First-principles data

the first intermediate in the aqueous cleavage of the Ti-O bond of Ti(OH)3-OTi(OH)3 (a cluster model of TiO2) by HF, no further explicit waters, etchant at 1 mol/L, a path on which the metal first binds the new group; at this point: with the bond whole and a new group other than water on the metal | B3LYP-D4/C-PCM | interatomic distance r(Ti-O) for the bond to the departing group 1.842 angstrom | new Ti–F bond length 1.823 angstrom | bond angle between the newly attached and departing groups 97 deg
Ta(CH3)Cl2F2 + HF → TaCl2F3 + CH4 (gas-phase protonolysis) | CCSD(T)//ωB97X-D3(BJ) (remark: the same calculation in ωB97M-V missed its lab check on transition metals' reaction enthalpies) | reaction enthalpy ΔH_r (298 K) -157.2 kJ/mol
isolated slab with 6 metal-atom layers built from bulk ferroelectric Pca21 HfO2 in the (111) orientation, polar axis c, 1 × (OH⁻ on +P face, H⁺ on −P face) per 45 Å² cell, 2 Y on Hf sites and 1 O vacancy per cell, dopants in the outermost cation plane on the negative side | PBEsol on r²SCAN+rVV10 geometries (remark: not checked against measurements; includes a lasting rearrangement of the host) | solution energy relative to bixbyite Y2O3 and monoclinic HfO2 -0.453 eV per Y
bixbyite Sc2O3, nitrogen incorporated on the oxygen sublattice, total magnetic moment 1 μB for q = +2 and 0 μB for q = +1 | HISS (remark: such barriers missed their lab check, and real ones can be far lower) | height of the crossing point above the initial-state minimum in the configuration coordinate diagram, electron capture at q = +2 1.78 eV | Marcus barrier for conduction-band electron capture by the +2 charge state 1.36 eV | classical activation energy for hole capture at charge +1, from the CC diagram 0.19 eV | non-radiative hole-capture barrier by Marcus theory, starting from charge state +1 0.19 eV